Computed values

a-Al$_{2}$O$_{3}$ functionalized with OH at 7.2 groups/nm², C atom (bonded to H and 2 C, and to Al of the surface) of intact adsorbed MgCp2, coverage 0.90 × 10¹⁴ cm⁻²
functional: HSE06 ΔSCF on r2SCAN+rVV10 geometries
remark: not checked against measurements; one small patch, and a learned potential made the glass; the surface is metastable, as it has a lower form; partly dissociated, with a bond stretched by over 18%; a bond of the surface opens
C 1s binding energy minus that of C bonded to H, 2 C and Mg in gaseous MgCp2: -1.61 eV

bare (010) surface of NiSi (space group Pnma, b < a and b < c), C atom (bonded to 2 H, C and Ga, and to Ni of the surface) of intact adsorbed GaEt3, coverage 0.89 × 10¹⁴ cm⁻²
functional: RPBE ΔSCF on r2SCAN+rVV10 geometries
remark: not checked against measurements; the thin slab distorts; the surface is metastable, as it has a lower form; partly dissociated, with a bond stretched by over 18%; at best metastable, as a reacted form is lower
core-level C 1s binding-energy shift (relative to C bonded to 2 H, C and Ga in gaseous GaEt3, after adding the adsorbate-free surface's work function): -1.39 eV

SiO$_{2}$ (amorphous, Si-CH$_{3}$ coverage 4.1 nm⁻²), C atom (in C2H4O2; bonded to 2 O and C, and to C of the surface) of reacted acetic acid (turned into C3H7O2 (with CH3 from the slab, on Si)), coverage 0.69 × 10¹⁴ cm⁻²
functional: r2SCAN ΔSCF on r2SCAN+rVV10 geometries
remark: not checked against measurements; one small patch, and a learned potential made the glass; other products may be lower
C 1s binding energy shift relative to C bonded to 2 O and C in gas-phase AcOH: -2.44 eV
initial-state C 1s binding energy shift with respect to C bound to 2 O and another C in gaseous AcOH: -0.82 eV
core-hole screening contribution to the C 1s binding energy shift with respect to C bound to 2 O and another C in gaseous AcOH: -1.62 eV

bare Ru(0001), C atom (bonded to 2 H, C and Si) of intact adsorbed Si(nPr)Cl3, coverage 0.99 per nm²
functional: r2SCAN ΔSCF on r2SCAN+rVV10 geometries
remark: not checked against measurements; at best metastable, as a reacted form is lower
core-level C 1s binding-energy shift (relative to C bonded to 2 H, C and Si in gaseous Si(nPr)Cl3, after adding the adsorbate-free surface's work function): -0.98 eV
initial-state part of the C 1s shift (relative to C bonded to 2 H, C and Si in gaseous Si(nPr)Cl3, after adding the adsorbate-free surface's work function): 1.15 eV
final-state (screening) part of the C 1s shift (relative to C bonded to 2 H, C and Si in gaseous Si(nPr)Cl3, after adding the adsorbate-free surface's work function): -2.13 eV